Simulation summary

Within r2SCAN, Mn_Co in NbIr₂Co intermetallic (P4/mmm) (1 in 8) (remark: doubtful: the cells may be in different spin or electronic states, so their differences needn't come from the stated change) is found to have an energy of substitution of -0.82 eV.

Pb_Ag in Ag₂HgSnSe₂Te₂ (C2) (1 in 8) was studied in HSE06 (remark: doubtful: it includes the strain energy of another functional's geometry), where its energy of substitution equals 0.53 eV.

Within r²SCAN+SOC, Cl substituting for Se (next to 1 Hg and 3 Mg) in MgHgSe2 (Pmn21) (1 in 16) (remark: doubtful: it includes the strain energy of another functional's geometry) is found to have an energy of substitution of -0.03 eV.

Ni_Co in Ca₂CoC₂N₂ (C2/c) (1 in 4) was studied in LDA (remark: doubtful: it includes the strain energy of another functional's geometry), where its energy of substitution equals 0.47 eV.

Se_Te (site 2 of 2) in rubidium scandium telluride RbScTe₂ (R3m) (1 in 14) was studied in vdW-DF3-opt1 (remark: doubtful: it includes the strain energy of another functional's geometry), where its energy of substitution equals -0.64 eV.

Within PET-MAD-S 1.6 (machine-learned potential), Cu_Pd (next to 2 Ga, 8 Pd and 2 Zr) in ZrPd₆Ga intermetallic (P4/mmm) (1 in 24) is found to have an energy of substitution of 0.54 eV.

Nb substituting for V in Zn3V2O8 (Cmce) (1 in 4) was studied in r2SCAN, where its energy of substitution equals -0.67 eV.

Co_Cu in LaNi₃Cu₂ intermetallic (P6/mmm) (1 in 12) was studied in AM05 (remark: doubtful: it includes the strain energy of another functional's geometry), where its energy of substitution equals 0.47 eV.

Pt_In in In₂S₃ (indium sulphide) (R3̄c) (1 in 12) was studied in HSE06 (remark: doubtful: it includes the strain energy of another functional's geometry), where its energy of substitution equals 1.86 eV.

Nb_Zr in zirconium palladium silicide ZrPdSi (Pnma) (1 in 8) was studied in PBEsol, where its energy of substitution equals 1.03 eV.

Sb substituting for Te (next to 2 Cu) in YCuTe2 (P2/m) (1 in 16) was studied in r²SCAN+SOC (remark: doubtful: it includes the strain energy of another functional's geometry), where its energy of substitution equals 1.32 eV.

Mn_Mg (next to 4 Ir, 4 Li and 6 Mg) in Li₂MgIr intermetallic (P4̄3m) (1 in 8) was studied in HSE06, where its energy of substitution equals 0.04 eV.

Cl_S (site 1 of 2) in CdS (cadmium(II) sulfide) (Pmmn) (1 in 12) was studied in r²SCAN+rVV10, where its energy of substitution equals 0.95 eV.

Fe_Ti (site 2 of 2) in zirconium titanium nitride Zr₄Ti₃N₇ (P1̄) (1 in 6) was studied in r2SCAN, where its energy of substitution equals 3.50 eV.

Si_Se in 1T-vanadium(IV) selenide (1 in 18) was studied in PET-OMat-S (machine-learned potential) (remark: doubtful: it includes the strain energy of another functional's geometry), where its energy of substitution equals 2.30 eV.

Bi_Sn (site 2 of 2) in K₃AuSn₄ intermetallic (Pmmn) (1 in 16) was studied in r²SCAN+rVV10, where its energy of substitution equals 0.16 eV.

Within r²SCAN+rVV10, Ni_Ta in TaSi₂ (tantalum disilicide) (P3₂12) (1 in 9) is found to have an energy of substitution of 2.55 eV.

Se_As in CrAs₂ (chromium diarsenide) (Pnn2) (1 in 24) was studied in LDA (remark: doubtful: it includes the strain energy of another functional's geometry), where its energy of substitution equals -0.30 eV.

Cd_Hf (6-fold site) in hafnium silicide Hf₃Si₂ (P4/mbm) (1 in 18) was studied in PET-OMat-S (machine-learned potential), where its energy of substitution equals 3.02 eV.

Within r2SCAN, Au_Ta in hexagonal tantalum diboride (1 in 24) is found to have an energy of substitution of 5.30 eV.

Bi_Se (next to 1 Ba, 3 Sn and 2 Sr) in ordered Ba₀.₅Sr₀.₅SnSe₂ (P2/m) (1 in 16) was studied in LDA (remark: doubtful: it includes the strain energy of another functional's geometry), where its energy of substitution equals 2.49 eV.

Nb substituting for Fe (next to 4 Al and 4 Fe) in Fe3Al (Fm-3m) (1 in 24) was studied in MACE-MPA-0 (machine-learned potential), where its energy of substitution equals 0.79 eV.

Within PET-OMat-S (machine-learned potential), Ti substituting for Hf in HfNbZn2 (P4/mmm) (1 in 8) is found to have an energy of substitution of -0.02 eV.

W_Ti in TiTa₅ intermetallic (P2₁/m) (1 in 4) was studied in r2SCAN, where its energy of substitution equals -0.35 eV.